Computed values

ferroelectric Pca2_1 Hf<sub>0.5</sub>Zr<sub>0.5</sub>O<sub>2</sub>(111) film sandwiched between Ru(0001) electrodes under short-circuit conditions, 6 cation planes thick, ordered alloy, hcp Ru strained to fit the film, abrupt single-domain model, polarization counted from cubic fluorite, with 1/4 O removed for each outermost cation at its top interface, polarized toward the top interface; LDA on r2SCAN+rVV10 geometries (remark: the same calculation in HSE06 missed its lab check); electron barrier (interface that the polarization points away from): 1.48 eV; electron barrier (interface that the polarization points toward): 1.54 eV; hole barrier (interface that the polarization points away from): 2.48 eV; hole barrier (interface that the polarization points toward): 2.42 eV
tetragonal (P4mm) PbTiO<sub>3</sub>(001) sandwiched between SrO-terminated SrRuO<sub>3</sub>(001) electrodes under short-circuit conditions, 17 cation planes thick, ending in TiO2, cubic perovskite SrRuO3 strained to fit the film, abrupt single-domain model, with Hf in place of all the outermost cations at its top interface, polarized away from the top interface; LDA on r2SCAN+rVV10 geometries (remark: the same calculation in HSE06 missed its lab check; sensitive to spin; carriers spilled into the film in r2SCAN+rVV10, so barriers and fields reflect a pinned band edge, not the interface); electron barrier (interface that the polarization points away from): 0.72 eV; electron barrier (interface that the polarization points toward): -0.34 eV; hole barrier (interface that the polarization points away from): 0.85 eV; hole barrier (interface that the polarization points toward): 1.91 eV
a shorted capacitor of polar (Pca21) ZrO2 (111) between W-ended WN(0001) electrodes, 6 cation planes thick, NiAs-type WN strained to fit the film, abrupt single-domain model, polarization counted from cubic fluorite; PBEsol with a finer k-mesh on r2SCAN+rVV10 geometries (remark: the same calculation in HSE06 missed its lab check); electron barrier (interface that the polarization points away from): 1.01 eV; electron barrier (interface that the polarization points toward): 1.54 eV; hole barrier (interface that the polarization points away from): 2.80 eV; hole barrier (interface that the polarization points toward): 2.27 eV
a shorted capacitor of polar (Pca21) Hf0.5Zr0.5O2 (001) between Ti-ended TiN(111) electrodes, 8 cation planes thick, ordered alloy, rock-salt TiN strained to fit the film, abrupt single-domain model, polarization counted from cubic fluorite, with 1/2 F added for each outermost cation at its top interface, polarized away from the top interface; HSE06 band edges on the r2SCAN+rVV10 line-up (remark: this method missed its lab check); electron barrier (interface that the polarization points away from): 0.98 eV; electron barrier (interface that the polarization points toward): 0.96 eV; hole barrier (interface that the polarization points away from): 4.77 eV; hole barrier (interface that the polarization points toward): 4.79 eV
zero-bias junction of w-Al<sub>0.67</sub>Sc<sub>0.33</sub>N(0001) with N-terminated ZrN(111) on both sides, 8 cation planes thick, ordered alloy with zigzag chains of the rarer cation, rock-salt ZrN strained to fit the film, abrupt single-domain model; PBEsol on r2SCAN+rVV10 geometries (remark: the same calculation in HSE06 missed its lab check; an electrode reconstructed); electron barrier (interface that the polarization points away from): 1.76 eV; electron barrier (interface that the polarization points toward): 1.07 eV; hole barrier (interface that the polarization points away from): 0.88 eV; hole barrier (interface that the polarization points toward): 1.57 eV
a shorted capacitor of wurtzite AlN (0001) between IrAl(110) electrodes, 8 cation planes thick, CsCl-type IrAl strained to fit the film, abrupt single-domain model; PBEsol on r2SCAN+rVV10 geometries (remark: the same calculation in HSE06 missed its lab check; the electrode is strained by up to 5.8%; sensitive to the k-mesh); electron barrier (interface that the polarization points away from): 2.57 eV; electron barrier (interface that the polarization points toward): 2.58 eV; hole barrier (interface that the polarization points away from): 1.65 eV; hole barrier (interface that the polarization points toward): 1.64 eV
tetragonal (P4mm) BaTiO<sub>3</sub>(001) sandwiched between RuO<sub>2</sub>-terminated SrRuO<sub>3</sub>(001) electrodes under short-circuit conditions, 17 cation planes thick, ending in BaO, cubic perovskite SrRuO3 strained to fit the film, abrupt single-domain model, with Ca in place of all the outermost cations at its top interface, polarized away from the top interface; PBEsol on r2SCAN+rVV10 geometries (remark: the same calculation in HSE06 missed its lab check; sensitive to spin; a band edge is near the Fermi level in r2SCAN+rVV10, so carriers may spill into the film); electron barrier (interface that the polarization points away from): 0.79 eV; electron barrier (interface that the polarization points toward): 0.08 eV; hole barrier (interface that the polarization points away from): 1.01 eV; hole barrier (interface that the polarization points toward): 1.73 eV
wurtzite-phase GaN (0001) layer between two grounded Mo-terminated MoN (0001) contacts, 8 cation planes thick, NiAs-type MoN strained to fit the film, single domain; HSE06 band edges on the r2SCAN+rVV10 line-up (remark: this method missed its lab check; an interface reacted; carriers spilled into the film in r2SCAN+rVV10, so barriers and fields reflect a pinned band edge, not the interface; in GaN, electron barriers came out too high and hole barriers too low); electron barrier (interface that the polarization points away from): 0.20 eV; electron barrier (interface that the polarization points toward): 0.79 eV; hole barrier (interface that the polarization points away from): 3.03 eV; hole barrier (interface that the polarization points toward): 2.44 eV
zero-bias junction of w-Zn<sub>0.67</sub>Mg<sub>0.33</sub>O(0001) with N-terminated TaN(111) on both sides, 8 cation planes thick, ordered alloy with zigzag chains of the rarer cation, rock-salt TaN strained to fit the film, abrupt single-domain model; LDA on r2SCAN+rVV10 geometries (remark: the same calculation in HSE06 missed its lab check; an electrode reconstructed; sensitive to the k-mesh; carriers spilled into the film in r2SCAN+rVV10, so barriers and fields reflect a pinned band edge, not the interface); electron barrier (interface that the polarization points away from): -0.63 eV; electron barrier (interface that the polarization points toward): -0.17 eV; hole barrier (interface that the polarization points away from): 2.30 eV; hole barrier (interface that the polarization points toward): 1.83 eV
MFM capacitor at 0 V (ferroelectric: tetragonal P4mm BaTiO<sub>3</sub> (001), both electrodes: Pt (001)), 17 cation planes thick, ending in TiO2, at -1% biaxial strain, fcc Pt strained to fit the film, abrupt single-domain model; TASK on r2SCAN+rVV10 geometries (remark: the same calculation in HSE06 missed its lab check; sensitive to the k-mesh; carriers spilled into the film in r2SCAN+rVV10, so barriers and fields reflect a pinned band edge, not the interface); electron barrier (interface that the polarization points away from): 0.60 eV; electron barrier (interface that the polarization points toward): -0.32 eV; hole barrier (interface that the polarization points away from): 2.04 eV; hole barrier (interface that the polarization points toward): 2.96 eV
zero-bias junction of w-Al<sub>0.67</sub>Sc<sub>0.33</sub>N(0001) with N-terminated NbN(111) on both sides, 8 cation planes thick, ordered alloy with zigzag chains of the rarer cation, rock-salt NbN strained to fit the film, abrupt single-domain model; PBEsol on r2SCAN+rVV10 geometries (remark: the same calculation in HSE06 missed its lab check; the electrode is strained by up to 5.0%; an electrode reconstructed); electron barrier (interface that the polarization points away from): 1.39 eV; electron barrier (interface that the polarization points toward): 1.28 eV; hole barrier (interface that the polarization points away from): 1.45 eV; hole barrier (interface that the polarization points toward): 1.57 eV
ferroelectric Pca2_1 Hf<sub>0.5</sub>Zr<sub>0.5</sub>O<sub>2</sub>(001) film sandwiched between Mo(110) electrodes under short-circuit conditions, 8 cation planes thick, ordered alloy, bcc Mo strained to fit the film, abrupt single-domain model, polarization counted from cubic fluorite, with La in place of all the outermost cations and 1/2 O removed for each outermost cation at its top interface, polarized away from the top interface; PBEsol on r2SCAN+rVV10 geometries (remark: the same calculation in HSE06 missed its lab check); electron barrier (interface that the polarization points away from): 1.98 eV; electron barrier (interface that the polarization points toward): 1.20 eV; hole barrier (interface that the polarization points away from): 2.05 eV; hole barrier (interface that the polarization points toward): 2.83 eV